Task: estimate the CHGNet 0.3.0 (machine-learned potential) result for Si3Ge2Sn (space group P3m1) (+1% uniaxial strain along [0001], other dimensions held).
Answer: strain energy 0.532 meV per atom and uniaxial stress σ (positive in tension) 0.717 GPa